Simulation summary

Calculations on a single Pb adatom on clean RuAl(110) with r2SCAN+rVV10 (remark: this method missed its lab check on barriers; the program warned about an electronic state; the slab's magnetism may be an artefact) yield an activation energy for adatom hopping along the easiest direction of 0.551 eV and an adatom migration barrier for hopping in the second most favourable direction of 0.577 eV. Calculations on the reaction La-O + HBr → La-Br + H-O of one molecule with one La-O bond in amorphous La2Si2O7 (at one 2.52 Å bond picked as typical, with the attacked La bonded to 8 O, and the leaving O to 1 Si and 3 La at angles of 96°, 113° and 125° to the bond) with PBE0-D3(BJ) on r2SCAN+rVV10 geometries (remark: the same calculation in r2SCAN+rVV10 missed its lab check on reaction energies; a learned potential made the glass; other bonds change too; the search is unsure in glasses with a metal; the molecule falls apart with no barrier; the attacked bond doesn't fully break) yield an energy of the product minus that of the free molecule plus the empty glass of 0.43 eV.